When unstrained BN (zincblende, F-43m) is measured, the electronic permittivity is 4.5. GGA-PBE gives BN (F-43m) (-2% biaxial strain in the (001) plane) a lowest ω_opt(Γ) (< 0 if imaginary) of 1056 cm-1 and an average high-frequency dielectric constant of 4.580.
SevenNet-l3i5 (machine-learned potential) gives a sheet of Sn2SSe a lowest ω_opt(Γ) (< 0 if imaginary) of 42.47 cm-1.
PET-OMAD-S (machine-learned potential) predicts that PbWSe4 (I41/a) has a lowest ω_opt(Γ) (< 0 if imaginary) of 26.11 cm-1.
GGA-PBE predicts that a two-dimensional crystal of molybdenum diselenide (biaxially strained in plane by -1%) has a lowest ω_opt(Γ) (< 0 if imaginary) of 163.4 cm-1.
LDA predicts that InPbTe (R-3m) has a lowest ω_opt(Γ) (< 0 if imaginary) of 16.78 cm-1.
PBE+D3(BJ) predicts that 1T-titanium diselenide (under biaxial strain of -1% in the (0001) plane) has a lowest ω_opt(Γ) (< 0 if imaginary) of 140.5 cm-1.
GFN1-xTB (tight binding) gives ordered Sn0.25Ge0.75 (P-4m2) (ε_biax = +2% in the (100) plane, all other strains zero) a lowest ω_opt(Γ) (< 0 if imaginary) of 57.47 cm-1.
GGA-PBEsol gives wurtzite magnesium selenide (P6_3mc) a lowest ω_opt(Γ) (< 0 if imaginary) of 53.74 cm-1.
MACE-MPA-0 (machine-learned potential) gives Sr2NbZrO6 (P4/mmm) a lowest ω_opt(Γ) (< 0 if imaginary) of -129.2 cm-1.
MACE-MPA-0 (machine-learned potential) gives InBPSb (R3m) (under 3 GPa) a lowest ω_opt(Γ) (< 0 if imaginary) of 63.79 cm-1.
PET-MAD-S 1.6 (machine-learned potential) predicts that Ta5TiC6 (Pmmm) has a lowest ω_opt(Γ) (< 0 if imaginary) of 76.06 cm-1.
PET-OMat-S (machine-learned potential) predicts that beta-quartz silicon dioxide (under biaxial strain of +4.5% in the (0001) plane) has a lowest ω_opt(Γ) (< 0 if imaginary) of -31.42 cm-1.
Experimentally, unstrained SiC (P63mc) has a refractive index of 2.68 (single crystal, single value for birefringent crystal). Experimentally, unstrained SiC (α) has an electronic permittivity of 6.7 (from n squared). GGA-PBEsol gives silicon carbide (P3m1) (under biaxial strain of +1.2% in the (10-10) plane) a lowest ω_opt(Γ) (< 0 if imaginary) of 161.4 cm-1, an average high-frequency dielectric constant of 7.191 and a long-wavelength index of refraction (isotropic average) of 2.682.
PET-MAD-S 1.6 (machine-learned potential) predicts that Cu2ZnZrSe4 (I-42m) has a lowest ω_opt(Γ) (< 0 if imaginary) of 48.49 cm-1.
PET-MAD-S 1.6 (machine-learned potential) predicts that SrMgBr4 (P4/mmm) has a lowest ω_opt(Γ) (< 0 if imaginary) of -87.13 cm-1.
CHGNet 0.3.0 (machine-learned potential) gives MgAg2In (Fm-3m) a lowest ω_opt(Γ) (< 0 if imaginary) of 51.04 cm-1.